DFT results

LiNbO3-type ZnGeO3 (space group R3c)
functional: PBEsol
conduction-band effective mass: 0.22 m_0

ordered Ga0.8Al0.2Sb (space group No. 82)
functional: PBE
conduction-band effective mass: 0.02 m_0

chalcopyrite lithium indium diselenide (space group No. 122)
functional: PBEsol
conduction-band effective mass: 0.20 m_0

Pb4Zr2Sb2O13 (space group Imm2)
functional: r2SCAN
conduction-band effective mass: 0.37 m_0

titanium orthosilicate (space group No. 187)
functional: r2SCAN
remark: doubtful
conduction-band effective mass: 6.93 m_0

PbBiFeTiO6 (space group Imm2), +3% biaxial strain in the (001) plane, other dimensions held
functional: PBEsol
conduction-band effective mass: 1.72 m_0

sodium carbonate (space group No. 12)
functional: PW91
conduction-band effective mass: 0.62 m_0

TiCuRbN2 (space group No. 115), -1.5% uniaxial strain along [100]
functional: r2SCAN
conduction-band effective mass: 0.44 m_0

HgP4 (space group No. 14)
functional: PBEsol
remark: doubtful
conduction-band effective mass: 0.32 m_0

TiGeSi2O8 (space group No. 44), on the lattice of SnGeSi2O8
functional: PBEsol
conduction-band effective mass: 1.34 m_0

ordered Ga0.8Al0.2As (space group No. 44), -2.25% uniaxial strain along [100]
functional: PBE+D3
conduction-band effective mass: 0.04 m_0

InAlGaN3 (space group No. 156)
functional: PBE+SOC
conduction-band effective mass: 0.28 m_0

Hf2LaNaO6 (space group No. 123), at 3 GPa
functional: PBE
remark: doubtful
conduction-band effective mass: 1.23 m_0

2H-copper gallium oxide (space group No. 194), +3% biaxial strain in the (0001) plane
functional: PBEsol
conduction-band effective mass: 0.48 m_0

Al3YN4 (space group No. 12)
functional: PBE
conduction-band effective mass: 0.49 m_0

SnZrPb2O6 (space group No. 6), on the lattice of Pb2ZrTiO6
functional: PBE
conduction-band effective mass: 0.55 m_0

ZnMg5O6 (space group No. 12), +1% biaxial strain in the (001) plane
functional: PBE
conduction-band effective mass: 0.31 m_0

Sc2PbZrO6 (space group R32)
functional: PBE
conduction-band effective mass: 0.76 m_0

monoclinic ZrO2 (space group P21/c)
functional: revPBE
conduction-band effective mass: 1.44 m_0

Al4Sb3P (space group P-43m)
functional: GLLB-SC
remark: doubtful
conduction-band effective mass: 0.30 m_0

In4GaP5 (space group Imm2), -1.2% uniaxial strain along [001]
functional: LDA
conduction-band effective mass: 0.05 m_0

GaB3N2P2 (space group No. 25)
functional: r2SCAN
conduction-band effective mass: 0.49 m_0

hexagonal boron nitride, +2.4% biaxial strain in the (0001) plane, other dimensions held
functional: LDA
conduction-band effective mass: 0.50 m_0

CsGeIBr2 (space group No. 123)
functional: r2SCAN+D3(BJ)
conduction-band effective mass: 0.09 m_0